DFT results

Formula & Symmetry & System & Functional & Theoretical band-gap energy [eV] \\
\hline
κ-Fe3AlC & - & - & GGA-PBEsol & 0.0 \\
indium aluminum phosphide (In2AlP3) & P3m1 & - & r²SCAN & 1.8 \\
Ge3Si7C2 & Cm & - & PBEsol+D3(BJ) & 0.0 \\
niobium tungsten sulfide (NbW2S6) & Cm & - & GGA-PBE & 0.0 \\
AlBP2 & P3m1 & (11-20) surface, 10.5 Å film & GGA-PBE & 0.7 \\
NaCl-type BaTe & - & (110) facet, 12.3 Å slab & HSE & 1.9 \\
cubic KCdF3 & - & - & r²SCAN & 3.8 \\
ordered WGe0.5Si1.5 & Amm2 & (010) facet, 6.9 Å slab & GGA-PBE & 0.0 \\
beryllium zinc sulfide (BeZn2S3) & P3m1 & (11-20) facet, 5.5 Å slab & DFT-LDA & 2.4 \\
ordered AlP0.2As0.8 & R3m & (11-20) facet, 8.0 Å slab & HSEsol & 1.8 \\
In2GaAl3N6 & P31m & - & HSE06@PBE & 2.5 \\
Al2CTe & R3m & - & HSE & 0.5 \\